Computed values

Task: estimate the r²SCAN result for neutral platinum on the gold site (Pt$_{\mathrm{Au}}$) in Pt$_{2}$Au$_{2}$Cu$_{3}$ (P-1) (28-atom host supercell).
Answer: average outward relaxation of the first-neighbor shell around the defect -0.020 Å and maximum host-atom displacement 0.046 Å

Q: What does MS-B86bl give for PdPtNi$_{6}$B$_{4}$ (Amm2) (remark: doubtful: it includes the strain energy of another functional's geometry)?
A: The E$_{f}$ is -0.2 eV/atom.

Q: What does PET-OMat-S (machine-learned potential) give for the (100) surface of Pt5Zn2Al (Pbam) (13.5 Å film)?
A: The surface energy per unit area is 1.6 J m-2.

Q: What does GGA-PBEsol give for FrAgSnCl$_{2}$F$_{4}$ (C2)?
A: The VRH shear modulus G is 5.66 GPa, the E$_{Hill}$ is 15.13 GPa, the max. Γ phonon freq. (computed cell) is 512.5 cm^-1, the ΔH$_{mix}$ relative to FrAgSnF$_{6}$ (P312) and FrAgSnCl$_{6}$ (P312) is -19.29 meV/atom, the Poisson's ratio (Hill) is 0.337 and the longitudinal sound velocity v$_{l}$ (polycrystalline) is 2.302 km s⁻¹.

Task: estimate the MS-PBEl result for ZrW$_{2}$Cr$_{3}$N$_{6}$ (P312).
Answer: density of states within about 0.4 eV of the Fermi energy 0.382 states/eV per atom, spin polarization near E$_{F}$ 28.19 % and maximum atom-resolved spin moment 2.481 μB

Q: What does r²SCAN give for a PdNi$_{2}$(10-10) slab (P-3m1) (9.0 Å slab)?
A: The vacuum work function is 4.7 eV.

Task: estimate the GGA-PBEsol result for Mg3HgSSe3 (Pm).
Answer: calculated band-gap energy 1.3 eV

Task: estimate the r2SCAN+SOC result for neutral gold on the vanadium site (Au$_{\mathrm{V}}$) in V$_{6}$IrAu (Pm-3) (32-atom host supercell).
Answer: density of states within about 0.4 eV of the Fermi energy 0.973 states/eV per atom

Q: What does vdW-DF-cx give for Hf substituting for La (next to 2 As, 1 P and 3 Se) in La8As3PSe4 (R-3m) (1 in 16)?
A: The density of states within about 0.4 eV of the Fermi energy is 0.444 states/eV per atom.

Q: What does GGA-PBEsol give for a Ti$_{5}$Nb$_{2}$(001) slab (C2/c) (13.4 Å slab)?
A: The vacuum work function is 3.6 eV.

Q: What does r2SCAN+D3(BJ) give for FrKCl$_{2}$ (R-3m)?
A: The effective mass of electrons is 0.40 m₀.

Task: estimate the r2SCAN+SOC result for a Nb$_{5}$W$_{4}$Al(101) slab (P4/mmm) (12.7 Å slab).
Answer: vacuum work function 3.9 eV